First-principles data

According to DFT (r2SCAN), Sb_N in GaN (net spin 1 μB at charge +1 and 0 μB at charge 0) (remark: this method missed its lab check) has a (+/0) donor level above the valence band of 0.56 eV and a (+/0) donor level below the conduction band of 1.81 eV. At the r2SCAN+rVV10 level, the reaction HfI4 → HfI3* + I* at a full inhibitor layer of acetylacetone (enol) (bound by Hacac → C5H7O2* + ½ H2; 2.7 per nm²) on W (110), bare (1.48 nm² cell) (remark: not checked against measurements; from a constrained structure, not a true saddle) shows a transition-state energy referenced to the reactants at infinite separation of 0.94 eV, a barrier height measured from the adsorbed state of 1.51 eV and a shift of the transition-state energy by the inhibitor, inhibited less uninhibited surface, each at its best site of 6.14 eV.